{"formula": "monoclinic SnGe6C", "sg": "Cm", "xc": "HSE06", "computed Eg [eV]": 0.00}
{"formula": "orthorhombic ZrZn5", "sg": "Cmmm", "xc": "PBEsol", "frequency of the lowest Γ-point optical mode (negative values denote imaginary frequencies) [cm-1]": 87.99}
{"formula": "MgMoN2", "sg": "P63/mmc", "case": "+1.6% uniaxial strain along [11-20]", "xc": "BLYP", "computed Eg [eV]": 0.67}
{"formula": "BaCaZnBi2", "sg": "Cmc21", "case": "+1% biaxial strain in the (001) plane", "xc": "r2SCAN", "frequency of the lowest Γ-point optical mode (negative values denote imaginary frequencies) [cm-1]": 42.25}
{"formula": "CaCu2P", "sg": "I-4m2", "xc": "HSE06", "remark": "without LO-TO splitting", "highest Γ-point phonon frequency [cm-1]": 347}
{"formula": "rhombohedral GeBiTe3", "sg": "R-3", "case": "[1-100] axis strained by +4.5%, remaining dimensions unchanged", "xc": "r2SCAN+D3(BJ)", "frequency of the lowest Γ-point optical mode (negative values denote imaginary frequencies) [cm-1]": 30.42}
{"formula": "orthorhombic RhTaO4", "sg": "Cmmm", "xc": "PET-OMat-S (machine-learned potential)", "V/N [Å3/atom]": 11.4}
{"formula": "orthorhombic GaAlBP3", "sg": "C222_1", "xc": "LDA", "hole effective mass (harmonic mean over directions) [m_e]": 0.376}
{"formula": "monoclinic Sr2LuAsO6", "sg": "C2/m", "xc": "r2SCAN+D3(BJ)-ATM", "computed minimum direct band gap [eV]": 4.470}
{"formula": "orthorhombic CrPd2Ni3P3", "sg": "Amm2", "xc": "PBEsol", "V/N [Å3/atom]": 11.8}
{"formula": "rhombohedral Zr6AlC", "sg": "R-3", "xc": "HSE06", "frequency of the lowest Γ-point optical mode (negative values denote imaginary frequencies) [cm-1]": 77.03}
{"formula": "spinel Ni2GeO4", "case": "at a pressure of 8 GPa", "xc": "PET-OMat-S (machine-learned potential)", "frequency of the lowest Γ-point optical mode (negative values denote imaginary frequencies) [cm-1]": 157.7}
{"formula": "monoclinic ordered RbLiCdSe0.5S1.5", "sg": "C2", "xc": "PBEsol", "formation energy [eV per atom]": -1.06}
{"formula": "tetragonal LaMn2GeSi", "sg": "I4mm", "xc": "PBEsol", "formation energy [eV per atom]": -0.52}
{"formula": "rhombohedral BaZn2Sn", "sg": "R-3m", "xc": "HSE06", "V/N [Å3/atom]": 27.8}
{"formula": "LuAuSSe", "sg": "R-3m", "xc": "PET-OMAD-S (machine-learned potential)", "V/N [Å3/atom]": 21.6}
{"formula": "tetragonal Ir2CoNi", "sg": "I-4m2", "xc": "r2SCAN", "remark": "doubtful: a missing or small moment may come from starting with too little spin, or none", "a [Å]": 3.621, "unit-cell parameter c [Å]": 7.490, "D_calc [g/cm³]": 16.98, "mean NN distance [Å]": 2.561}
{"formula": "SrAg2AlGe", "sg": "Imm2", "xc": "PET-OMat-S (machine-learned potential)", "V/N [Å3/atom]": 22.2}
{"formula": "monoclinic Be2Si2PBi3", "sg": "C2", "xc": "PBEsol", "formation energy [eV per atom]": 0.19}
{"formula": "Mg3ZnO4", "sg": "R-3m", "xc": "PET-OMat-S (machine-learned potential)", "average lattice thermal conductivity at 300 K [W m-1 K-1]": 8.739, "lattice thermal conductivity perpendicular to the c axis at 300 K [W m-1 K-1]": 10.82, "lattice contribution to the c-axis thermal conductivity at 300 K [W m-1 K-1]": 4.581, "average lattice thermal conductivity of the isotopically pure crystal at 300 K [W m-1 K-1]": 9.027}
{"formula": "CdMg4S2Te3", "sg": "Cm", "xc": "r2SCAN", "maximum phonon frequency at Γ (simulation cell) [cm-1]": 342.9}
{"formula": "triclinic AlIn3N2PAs", "sg": "P1", "case": "under uniaxial strain of -2% in the [001] direction", "xc": "HSE06", "longest In bond length in the first coordination shell [Å]": 2.212, "average transverse strain [%]": 0.574}
{"formula": "In3BN3P", "sg": "P3m1", "case": "-1% biaxial strain in the (11-20) plane", "xc": "PBEsol", "remark": "without LO-TO splitting", "highest Γ-point phonon frequency [cm-1]": 922}
{"formula": "orthorhombic CaMgTe2", "sg": "Cmcm", "xc": "r2SCAN", "remark": "without LO-TO splitting", "highest Γ-point phonon frequency [cm-1]": 273}